Computed values

According to ωB97M-V//ωB97X-D3(BJ), dissociative ionization of gas-phase HOCl by electron impact to give ClO⁺ + H + 2e⁻ (remark: not checked against measurements) has a thermochemical threshold Eth(0 K) of 14.79 eV.

At the r2SCAN+rVV10 level, a free-standing (101) film of 8 cation layers cut from polar orthorhombic (Pca21) ZrO2 (polar axis c, with 5 H2O taken up on each face per 37 Å² cell) (remark: not checked against measurements; it may have no barrier to the lower form; some molecules are loosely bound and turn easily; sensitive to the arrangement of H; only metastable; the k-mesh can miss a band edge) shows an E_vac − E_CBM(bulk) at the positive polar face of 0.22 eV and a bulk-based EA of the negatively polarized surface of 3.80 eV.

At the r2SCAN + T-matrix and Boltzmann transport level, B on Si's site in β-Si3N4 in P63/m (charge -1, no free-carrier scattering, 1e20 defects/cm³, averaged over directions) (remark: this method missed its lab check on dopants that give free carriers; the defect's scattering is probably a little low; this method makes the pure crystal's conductivity far too high; a defect's relative effect may be much too large) shows a lattice thermal conductivity reduction at 300 K of 17 %.

According to r2SCAN+rVV10//rev-vdW-DF2, the elementary step *CH3CCH → *CH3CC + *H over Sc/Si-terminated ScSi(010) (lattice parameters ordered c < a < b) (remark: not checked against measurements) has a reaction energy at infinite separation of the adsorbed species of 0.02 eV.